trigonal Ni2Al3 (P-3m1), interstitial helium atom, most stable site, He next to 8 Al and 6 Ni / r2SCAN / d_min(He-Al) 2.47 Å / d_min(He-Ni) 2.89 Å / distance from He to the nearest ideal Al lattice site 2.42 Å